Calculated properties

CaWO4 in C2/c, V substituting for W, 1 in 4
functional: HSE06 hybrid DFT
remark: doubtful: it includes the strain energy of another functional's geometry
substitution energy: 2.00 eV

ZrAl3 in C2/m, Hf substituting for Zr, 1 in 8
functional: r2SCAN meta-GGA
substitution energy: 0.38 eV

rhombohedral Bi2 La1 O6 Sc1 in R3, rhombohedral, Sn at the Bi position (SnBi) (site 2 of 2), 1 in 6
functional: DFT (PBEsol)
substitution energy: 0.24 eV

rhombohedral Ga1 In5 N6 in R3, rhombohedral, C at the N position (CN) (site 4 of 4), 1 in 12
functional: BEEF-vdW
substitution energy: 2.77 eV

W2Mo2CrC5 in Amm2, O substituting for C (site 4 of 5), 1 in 25
functional: HSE06 hybrid DFT
substitution energy: -1.97 eV

Sn2Pt2S5Se3 in Pm, Sb substituting for S (site 2 of 5), 1 in 10
functional: rVV10
substitution energy: 1.35 eV

tetragonal Au1 In2 Pd1 in P4/mmm, tetragonal, Pt at the Pd position (PtPd), 1 in 8
functional: r2SCAN meta-GGA
substitution energy: 0.16 eV

BaSrMnO4 in I4mm, Pb substituting for Sr, 1 in 4
functional: HSE06 hybrid DFT
substitution energy: 4.17 eV

α-SnS in Pnma, Mo substituting for Sn, 1 in 16
functional: SevenNet-l3i5 (machine-learned potential)
substitution energy: 1.15 eV

wurtz-stannite Cu2CdSiS4, Rh at the Cu position (RhCu), 1 in 8
functional: HSE06 hybrid DFT
remark: doubtful: it includes the strain energy of another functional's geometry
substitution energy: 1.24 eV

tetragonal ordered Sc0.5Al0.5N in P4mm, tetragonal, Zr at the Sc position (ZrSc) (site 1 of 3), 1 in 12
functional: HSE06 hybrid DFT
remark: doubtful: it includes the strain energy of another functional's geometry
substitution energy: 0.91 eV

kesterite Cu2ZnGeTe4, Al at the Ge position (AlGe), 1 in 5
functional: r2SCAN+D3(BJ)-ATM
remark: doubtful
substitution energy: -1.28 eV

monoclinic Au1 Br5 La4 in C2/m, monoclinic, I at the Br position (IBr) (site 2 of 3), 1 in 15
functional: HSE06 hybrid DFT
remark: doubtful: it includes the strain energy of another functional's geometry
substitution energy: 0.48 eV

Zr2WMoS8 in Pm, Ta substituting for Zr (site 2 of 2), 1 in 8
functional: SevenNet-0 (machine-learned potential)
remark: doubtful: it includes the strain energy of another functional's geometry
substitution energy: 0.58 eV

cubic neptunium monophosphide (NpP) in Fm-3m, cubic, Ta at the Np position (TaNp), 1 in 16
functional: DFT-LDA
substitution energy: -0.63 eV

tetragonal Al4 Au3 Pd1 Y2 in P-4m2, tetragonal, Fe at the Pd position (FePd), 1 in 4
functional: HSE06 hybrid DFT
remark: doubtful: it includes the strain energy of another functional's geometry
substitution energy: 1.91 eV

tetragonal Ba2 Bi1 Ca2 O1 P1 in I4mm, tetragonal, Sr at the Ba position (SrBa) (6-fold site), 1 in 10
functional: HSE06 hybrid DFT
substitution energy: 0.03 eV

monoclinic Mo3 Ta5 in C2/m, monoclinic, Nb at the Ta position (NbTa) (site 3 of 3), 1 in 15
functional: BEEF-vdW
remark: doubtful: it includes the strain energy of another functional's geometry
substitution energy: 0.06 eV

Ti6C5F in C2/m, O substituting for C (site 2 of 3), 1 in 20
functional: DFT-LDA
remark: doubtful: it includes the strain energy of another functional's geometry
substitution energy: -4.15 eV

monoclinic Cl2 Ni3 O10 Se4 in C2/m, monoclinic, Sb at the Se position (SbSe), 1 in 8
functional: DFT (PBEsol)
remark: not the ground state
substitution energy: -0.55 eV

NiAg7 in Fm-3m, Mg substituting for Ag (next to 12 Ag), 1 in 28
functional: PET-OMAD-S (machine-learned potential)
substitution energy: -0.71 eV

MgHg3Zn2Te6 in P3m1, Ga substituting for Hg (site 1 of 3), 1 in 9
functional: HSE06 hybrid DFT
remark: doubtful: it includes the strain energy of another functional's geometry
substitution energy: 0.48 eV

tetragonal Cu1 Ni1 Sn4 in P4/mmm, tetragonal, Al at the Sn position (AlSn), 1 in 16
functional: PET-OMat-S (machine-learned potential)
substitution energy: -0.16 eV

L12 Fe3Pt in Pm-3m, Mg substituting for Pt, 1 in 8
functional: r2SCAN meta-GGA
substitution energy: 1.75 eV

orthorhombic Bi1 Li1 Sr1 in Pnma, orthorhombic, Ba at the Sr position (BaSr), 1 in 8
functional: HSE06 hybrid DFT
substitution energy: -0.01 eV

orthorhombic Cl4 Li2 Mg1 in Cmmm, orthorhombic, Sb at the Mg position (SbMg), 1 in 4
functional: DFT-LDA
remark: doubtful: it includes the strain energy of another functional's geometry
substitution energy: 5.60 eV

trigonal Au1 Cu2 In4 Ni5 in P3m1, trigonal, Ag at the Cu position (AgCu) (next to 3 Au, 5 In and 6 Ni), 1 in 6
functional: r2SCAN meta-GGA
substitution energy: 0.22 eV

trigonal Al3 Pd1 Sc3 Si2 in P31m, trigonal, As at the Si position (AsSi), 1 in 6
functional: DFT (PBEsol)
substitution energy: -0.23 eV

ZrTi2N4 in Cmcm, Sb substituting for Ti, 1 in 12
functional: HSE06 hybrid DFT
substitution energy: 5.48 eV

La3In4Ge in I4/mcm, Sb substituting for Ge, 1 in 4
functional: PET-OMat-S (machine-learned potential)
substitution energy: -0.83 eV

IrNiSe4 in C2/m, Te substituting for Se (next to 2 Ir and 1 Ni), 1 in 24
functional: vdW-DF-cx
remark: doubtful: it includes the strain energy of another functional's geometry
substitution energy: 0.24 eV

SnAsTe3, Pb substituting for As in a sheet, 1 in 7
functional: r2SCAN meta-GGA
remark: doubtful: the cells may differ in a second way, such as a distortion that only some of them made, so their differences needn't come from the stated change
substitution energy: -0.87 eV